## gas-phase reaction Hf(NMe2)3(OAc) → Hf(NMe2)3 + OAc
CCSD(T)//PBE0-D3(BJ) results
remark: not checked against measurements; the program warned about an electronic state
enthalpy of bond dissociation at 298 K: 577.9 kJ/mol